First-principles data

Calculations on an N atom (in C7H18NSi, which has no bond to the surface; bonded to H, 2 C and Si; donating an H bond to O) of reacted trimethyl(pyrrolidino)silane (turned into C7H18NSi (with H from the slab, with no bond to the surface)) on TiN(111) with a complete O monolayer at the would-be N positions and 1/3 ML of H bound to O (surface coverage 1.08 nm⁻²) with r2SCAN ΔSCF on r2SCAN+rVV10 geometries (remark: not checked against measurements; an idealized termination; other products may be lower) yield an initial-state part of the N 1s shift (relative to N bonded to 2 C and Si in gaseous SiMe3(NC4H8), after adding the adsorbate-free surface's work function) of 3.37 eV.
Calculations on an N atom (in FN; bonded to F, and to 2 Si of the surface) of reacted NF3 (split into FN (on Si) and 2 × F (on Si)) on Si(100)-(2×1), with one H on each dimer atom (coverage 0.85 per nm²) with r2SCAN ΔSCF on r2SCAN+rVV10 geometries (remark: not checked against measurements; other products may be lower) yield an initial-state contribution to the nitrogen 1s chemical shift from nitrogen with 3 bonded fluorine neighbours in NF3 vapour of -6.35 eV.
With r2SCAN ΔSCF on r2SCAN+rVV10 geometries, we obtain for an N atom (bonded to 3 C; one of 2 alike) of intact adsorbed 1,3-dimethylimidazol-2-ylidene on adsorbate-free Cu (111) facet (surface coverage 1.14 nm⁻²) (remark: not checked against measurements) an initial-state part of the N 1s shift (relative to N bonded to 3 C in gaseous IMe, after adding the adsorbate-free surface's work function) of 2.36 eV.
With PBEsol ΔSCF on HSE06 geometries, we obtain for an N atom (bonded to 2 Al at 1.89 to 1.92 Å and 2 Ga at 1.94 to 1.96 Å; 1.9 Å from the defect's centre; 1.3 Å into the Al0.25Ga0.75N from the interface at the metal face (0001) of Al0.25Ga0.75N) at an Al dangling bond (backed by three N) (charge 0; spin moment 1 μB; 0.7 Å into the Al0.25Ga0.75N from the interface at the metal face (0001) of Al0.25Ga0.75N) in a stack of Si3N4 on polar Al0.25Ga0.75N surfaces (remark: atoms' shifts narrowly missed their lab check; one small model of the interface) a ΔE_init(N 1s) relative to the mean binding energy inside defect-free Al0.25Ga0.75N of -0.19 eV and a final-state shift ΔE_fin(N 1s) relative to the defect-free Al0.25Ga0.75N interior mean of 0.03 eV.
With r2SCAN ΔSCF, we obtain for a carbon-for-nitrogen substitution next to a carbon-for-silicon substitution in β-trisilicon tetranitride (P6_3/m, No. 176) (charge +3, on the N site with 3 Si at 1.73 to 1.74 Å, atom: N with 1 C at 1.32 Å and 2 Si at 1.78 to 1.95 Å, 1.3 Å from the defect) (remark: such values missed their lab check) a N 1s initial-state CLS vs. the equivalent site in defect-free bulk of 4.06 eV.
With r2SCAN ΔSCF on r2SCAN+rVV10 geometries, we obtain for an N atom (bonded to 2 C and Hf) of intact adsorbed Hf(NEtMe)4 on uncovered (111) face of CoSi2 with a terminal silicon–cobalt–silicon trilayer (surface coverage 0.91 nm⁻²) (remark: not checked against measurements) an initial-state part of the N 1s shift (relative to N bonded to 2 C and Hf in gaseous Hf(NEtMe)4, after adding the adsorbate-free surface's work function) of 2.12 eV.
Calculations on an N atom (in C8H23N4Ti; bonded to 2 C and Ti) of reacted Ti(NMe2)4 (split into C8H23N4Ti (on W) and H (on W)) on bare W(110) (coverage 0.88 per nm²) with r2SCAN ΔSCF on r2SCAN+rVV10 geometries (remark: not checked against measurements; other products may be lower) yield an initial-state part of the N 1s shift (relative to N bonded to 2 C and Ti in gaseous Ti(NMe2)4, after adding the adsorbate-free surface's work function) of 2.11 eV.
Calculations on an N atom (in C5H15N2Si; bonded to 2 C and Si) of reacted SiMe2(NMe2)2 (split into C5H15N2Si (on Mo) and CH3 (on Mo)) on adsorbate-free Mo (110) facet (surface coverage 0.89 nm⁻²) with r2SCAN ΔSCF on r2SCAN+rVV10 geometries (remark: not checked against measurements; other products may be lower) yield an initial-state part of the N 1s shift (relative to N bonded to 2 C and Si in gaseous SiMe2(NMe2)2, after adding the adsorbate-free surface's work function) of 1.40 eV.
With r2SCAN ΔSCF on r2SCAN+rVV10 geometries, we obtain for an N atom (in C6H18N3Ti; bonded to 2 C and Ti) of the adsorbed product of the step Ti(NMe2)4 → Ti(NMe2)3* + NMe2* on adsorbate-free Ru (0001) facet (surface coverage 0.99 nm⁻²) (remark: not checked against measurements; the product may have lower forms) an initial-state part of the N 1s shift (relative to N bonded to 2 C and Ti in gaseous Ti(NMe2)4, after adding the adsorbate-free surface's work function) of 1.81 eV.